La3Au2Zn4 (C2/m) by r²SCAN -> average La Bader charge 1.47 e, average Au Bader charge -1.37 e, average Zn Bader charge -0.42 e
monoclinic BaZrWN₄ (P2₁/m, monoclinic) by r2SCAN+SOC -> SOC-induced valence-band spin splitting 0.00 meV, valence-band spin-splitting coefficient α 0.00 eV Å, energy separation of the spin-split conduction bands 0.00 meV, spin-splitting parameter α of the conduction band 0.00 eV Å
trigonal YCr(PO₄)₂ (P3̄m1, trigonal) by r2SCAN+U -> Weiss constant θ -35 K
monoclinic BaBiAs (P2₁/m, monoclinic) by r2SCAN+rVV10 -> reflectance (λ = 450 nm) 38 %, reflectance (λ = 550 nm) 53 %, reflectance (λ = 633 nm) 57 %, reflectance (λ = 650 nm) 58 %
cubic SrPdSi (P2₁3, cubic) by r²SCAN -> palladium 4d occupation number per atom 9.4, centre of gravity of the occupied Pd 4d states with respect to the Fermi energy -3.78 eV, silicon 3p occupation number per atom 3.3, centre of gravity of the occupied Si 3p states with respect to the Fermi energy -2.52 eV
tetragonal RhPt₆Al (P4/mmm, tetragonal) by r²SCAN -> optical dielectric constant (real part, 633 nm) -11, imaginary part of the dielectric constant at a wavelength of 633 nm 27
monoclinic La₄GePTe₂ (P2/m, monoclinic) by r2SCAN+rVV10 -> bulk modulus 64 GPa
MoNi4Cu2 (Cmmm) by r²SCAN -> electronic DOS at the Fermi energy 0.71 per eV per atom